SiO$_2$(101) (α-cristobalite, 4.9 single silanols/nm²), band of the torsion of OH bonded to Si (one mode per cell) at the reacting site before the step Hf-O-H* + TiCl4 → Hf-O-TiCl3* + HCl (earlier: HfCl4 binds at O-H and loses Cl as HCl, then H2O replaces the grafted group's Cl with OH, releasing HCl (three times)), 1.6 nm² cell | DFT (PBEsol) (remark: such values missed their lab check in r2SCAN+rVV10) | harmonic normal-mode frequency 870 cm^-1